Computed values

formula & space group & system & theory & result \\
\hline
β-trigermanium tetranitride & - & (0001) surface, 7.8-Å-thick slab & HSE06 & calculated minimum vertical band gap 1.802 eV \\
ordered Al$_{0.5}$Ga$_{0.5}$N & P3m1, #156 & Ti replacing Al (TiAl) (site 3 of 3), 16.7% Ti doping & PBEsol & cell parameter a 3.154 Å; c 15.40 Å; average distance from the impurity site to the 4 nearest atoms 1.979 Å; relative change in volume per atom 1.258 % \\